Simulation summary

AgGaTe0.2S1.8 [I-42d], random alloy | r2SCAN+rVV10 | ⟨dNN(Ag–Te)⟩: 2.77 Å | ⟨dNN(Ag–S)⟩: 2.55 Å | ⟨dNN(Ga–Te)⟩: 2.57 Å | ⟨dNN(Ga–S)⟩: 2.29 Å
wurtzite-derived Mg2SbN3 | r2SCAN with HSE06 band edges | p-type Fermi-level pinning energy relative to the valence band maximum: 0.92 eV | depth of the n-type pinning level below EC: -0.70 eV
Y3Ga5O12 [Ia-3d], N on O's site | r2SCAN with HSE06 band edges (remark: further charges may be stable) | E_ZPL (electron capture, initial charge 0): 2.80 eV | E_rel (e⁻ capture at q = 0): 1.07 eV | mean phonon energy ħω for electron capture at q = 0: 55 meV | S (Huang–Rhys, lower bound) for e⁻ capture at q = 0: 19.6 | classical electron capture barrier for charge state 0: 0.70 eV | luminescence peak if a centre of charge 0 captures an electron radiatively: 1.73 eV
inverse Heusler CoFe2Ge, Ru in dilute solid solution | r²SCAN (remark: it replaces Fe; with a chemical potential of -0.1 eV for the replaced atom) | enthalpy of solution from the pure element: -0.51 eV